ZrTaN₃ (Pnma), Ge dopant on a Ta site, 1-in-8 replacement by DFT (PBEsol) → substitution energy 5.1 eV
1T-TiS2 (P-3m1), Hf substituting for Ti, 1 in 9 by SevenNet-0+D3(BJ) (machine-learned potential) → substitution energy -0.6 eV
Sc₂Te₃ (P1̄), As dopant on a Te site (4-fold site), 1-in-18 replacement by DFT (PBEsol) → substitution energy 1.0 eV
MgHg₂S₃ (Imm2), In dopant on a Hg site, 1-in-10 replacement by DFT (PBEsol) → substitution energy -0.3 eV
HfFePtAl (F4̄3m), Zn dopant on an Al site, 1-in-8 replacement by r2SCAN meta-GGA → substitution energy 1.0 eV
D022 TaAl3 (I4/mmm), Pd substituting for Ta, 1 in 9 by WC (remark: doubtful: it includes the strain energy of another functional's geometry) → substitution energy 0.1 eV
rock-salt PbTe (Fm3̄m), Ru dopant on a Pb site, 1-in-16 replacement by AM05 (remark: doubtful) → substitution energy 3.0 eV
HfTaSnS₆ (P3m1), I dopant on a S site (site 3 of 6), 1-in-24 replacement by optB88-vdW (remark: doubtful: it includes the strain energy of another functional's geometry) → substitution energy 0.7 eV
Nb10Ga6C (P-31m), Sn substituting for Ga, 1 in 12 by r²SCAN+SOC (remark: doubtful: it includes the strain energy of another functional's geometry) → substitution energy 0.6 eV
Sc₅Si₃ (P6₃/mcm), As dopant on a Sc site (8-fold site), 1-in-20 replacement by r2SCAN meta-GGA → substitution energy 2.1 eV
BaLaAl₂Ge₂ (P3̄m1), Ga dopant on an Al site, 1-in-8 replacement by r2SCAN meta-GGA → substitution energy -0.2 eV
M-type GdTaO₄, Au dopant on a Ta site, 1-in-4 replacement by BEEF-vdW (remark: doubtful: it includes the strain energy of another functional's geometry) → substitution energy 12.3 eV
HfMn4Al (F-43m), Zn substituting for Mn, 1 in 16 by PET-OMat-S (machine-learned potential) → substitution energy 0.5 eV
ScCoSn₄ (Fmmm), Zn dopant on a Co site, 1-in-4 replacement by r²SCAN+rVV10 (remark: doubtful) → substitution energy 0.9 eV
BaMg₂AuAg (I4mm), Sr dopant on a Ba site, 1-in-5 replacement by DFT (PBEsol) → substitution energy 0.0 eV
TiVPt₆ (P4/mmm), Ni dopant on a Pt site (next to 8 Pt and 4 V), 1-in-24 replacement by r2SCAN meta-GGA (remark: doubtful) → substitution energy 0.5 eV
Ag₄CdGe₂S₇ (Cc), Bi dopant on a Ge site (site 1 of 2), 1-in-4 replacement by r²SCAN+rVV10 → substitution energy 1.3 eV
ordered Hf₄.₅Ti₀.₅In (P4/mmm), Zr dopant on a Hf site (site 2 of 4), 1-in-18 replacement by r²SCAN+D3(BJ) → substitution energy -0.1 eV
Al₆P₃AsSb₂ (P3m1), Hg dopant on an Al site (site 4 of 6), 1-in-18 replacement by HSE06 hybrid DFT (remark: doubtful: it includes the strain energy of another functional's geometry) → substitution energy 1.3 eV
Al₃B₂P₄As (Cm), In dopant on an Al site (next to 1 As and 3 P), 1-in-21 replacement by r²SCAN+SOC (remark: doubtful: the cell isn't fully relaxed) → substitution energy 1.1 eV
Y2CrMoCSi2 (Cm), Mn substituting for Cr, 1 in 4 by r²SCAN+rVV10 (remark: doubtful: it includes the strain energy of another functional's geometry) → substitution energy -0.4 eV
zinc-blende GaN, Cd dopant on a Ga site, 1-in-16 replacement by DFT (PBEsol) → substitution energy 3.7 eV
InGa5PAs5 (P2), Be substituting for Ga (site 2 of 3), 1 in 10 by DFT (PBEsol) → substitution energy 0.6 eV
SrZn2Al5 (Immm), Tl substituting for Al (7-fold site), 1 in 20 by DFT (PBEsol) → substitution energy 0.5 eV
Ti2RhCuAl8 (P4/mmm), Si substituting for Al (next to 5 Al, 2 Rh and 2 Ti), 1 in 16 by HSE06 hybrid DFT → substitution energy -0.4 eV
A15 Nb3Al (Pm-3n), Mo substituting for Nb, 1 in 24 by BEEF-vdW (remark: doubtful: it includes the strain energy of another functional's geometry) → substitution energy 0.0 eV
Ba₄B₂N₄O (Cmce), Ge dopant on a B site, 1-in-8 replacement by SevenNet-0 (machine-learned potential) → substitution energy 3.4 eV
Pt₄PdNi₃Ge₈ (Cm), Co dopant on a Ni site (site 3 of 3), 1-in-6 replacement by HSE06 hybrid DFT → substitution energy 0.6 eV
RuSn₂ (I4/mcm), Mn dopant on a Ru site, 1-in-8 replacement by DFT-LDA (remark: doubtful: it includes the strain energy of another functional's geometry) → substitution energy 0.8 eV
monoclinic ZrO₂ (P2₁/c), Sb dopant on a Zr site, 1-in-16 replacement by DFT (PBEsol) → substitution energy 7.4 eV
CoFe (Pm-3m), Be substituting for Fe, 1 in 16 by DFT (PBEsol) → substitution energy -0.6 eV
hexagonal GaTe (P6₃/mmc), Sn dopant on a Te site, 1-in-16 replacement by DFT-LDA (remark: doubtful: it includes the strain energy of another functional's geometry) → substitution energy 1.7 eV